Compound & Symmetry & Case & Functional & Result \\
\hline
KCuCl₂ & R-3m & ε_biax = +2% in the (0001) plane, all other strains zero & DFT-r2SCAN & mean nearest-neighbor separation 2.367 Å; shortest bond length from Cu to its first coordination sphere 2.096 Å; maximum first-shell bond length around copper 2.096 Å \\
gallium(III) telluride & I4₁md & ε_biax = +1.5% in the (001) plane, all other strains zero & DFT-r2SCAN & mean nearest-neighbor separation 2.613 Å; shortest bond length from Te to its first coordination sphere 2.596 Å; maximum first-shell bond length around tellurium 2.698 Å \\
Cs₄RbCuO₂Te & P4/mmm & +3.38% [110]/[001] shear strain & DFT-HSE06 & mean nearest-neighbor separation 2.687 Å; shortest bond length from Cu to its first coordination sphere 1.799 Å; maximum first-shell bond length around copper 1.799 Å \\
Ca₂WO₅ & C2/m & at the lattice parameters of Sr₂WO₅ & DFT-PBEsol & mean nearest-neighbor separation 2.035 Å; average distance from the Ca site to its 6 nearest neighbors 2.450 Å \\
Hf2ZrVN4 & Pmmm & on the lattice of Hf2ZrTiN4 & DFT-r2SCAN & mean nearest-neighbor separation 2.213 Å; average distance from the V site to its 6 nearest neighbors 2.214 Å \\
SrLaNaSSe₂ & Cmcm & at the lattice parameters of SrLaAgSSe₂ & DFT-HSE06 & mean nearest-neighbor separation 2.756 Å; average distance from the Na site to its 4 nearest neighbors 2.640 Å \\
CdZn2O3 & P63mc & on the lattice of MgZn2O3 & DFT-r2SCAN & mean nearest-neighbor separation 1.932 Å; average distance from the Cd site to its 4 nearest neighbors 2.091 Å \\
wurtzite InSb & P63mc & +1.8% shear strain between [1-100] and [0001] & DFT-r2SCAN & mean nearest-neighbor separation 2.833 Å; shortest bond length from In to its first coordination sphere 2.832 Å; maximum first-shell bond length around indium 2.847 Å \\
monoclinic barium metaplumbate perovskite & - & at the lattice parameters of SrPbO₃ & DFT-r2SCAN & mean nearest-neighbor separation 2.192 Å; average distance from the Ba site to its 6 nearest neighbors 2.598 Å \\
Cd₂ZnSe₃ & Cmc2₁ & at the lattice parameters of Cd₂ZnS₃ & DFT-r2SCAN & mean nearest-neighbor separation 2.446 Å; average distance from the Se site to its 4 nearest neighbors 2.479 Å \\
MnV₂S₄ & P-1 & at the lattice parameters of MnCr₂S₄ & DFT-PBEsol & mean nearest-neighbor separation 2.360 Å; average distance from the V site to its 6 nearest neighbors 2.408 Å \\
CrLi₈ & I4/mmm & at the lattice parameters of CrAu₈ & DFT-r2SCAN & mean nearest-neighbor separation 2.865 Å; average distance from the Li site to its 12 nearest neighbors 2.908 Å \\